third transition state in the aqueous cleavage of the Si-O bond of Si(OH)F2-OSi(OH)3 (a cluster model of SiO2) by F⁻ with NH4⁺, 3 further explicit waters, etchant at 1 mol/L, its parts already together, associative path; at this point: 3 H transfers by B3LYP-D4/C-PCM → Si-O distance (bond to the leaving group) 1.823 Å, magnitude of the imaginary frequency 580 cm-1
bare Al(111), band of the Mo-Cl stretch of Cl bonded to Mo (one mode per cell) at the reacting site after the step MoO2Cl2 → MoOCl2* + O*, 1.1 nm² cell by rev-vdW-DF2 (remark: such values missed their lab check in r2SCAN+rVV10; the product may have lower forms) → harmonic wavenumber 309 cm-1
MoC (P-6m2), Ge impurity, chemical potentials bounded by the elemental phases or spontaneous vacancy formation, competing compounds not considered by RPBE on r2SCAN geometries (remark: the same calculation in r2SCAN missed its lab check) → equilibrium activation energy of diffusion by C vacancies, from its most stable site (Mo-rich) 3.88 eV, equilibrium activation energy of diffusion by C vacancies, from its most stable site (C-rich) 4.25 eV
a-InGaZnO (In:Ga:Zn = 10:1:1), O atom (bonded to 4 In; 2.71 Å from the defect) at an O vacancy holding two H (charge 0; as two H on metals; the missing O was bonded to 2 In and 1 Ga; nearest metals In at 1.8 Å, In at 2.1 Å, Ga at 2.9 Å, In at 3.2 Å and In at 3.5 Å) by r2SCAN meta-GGA (remark: not checked against measurements; a learned potential made the glass; with the core hole its sign may differ) → initial-state O 1s binding-energy shift (relative to its element's mean in the defect-free film) 0.23 eV, initial-state O 1s binding-energy shift (relative to the same atom without the defect) -0.18 eV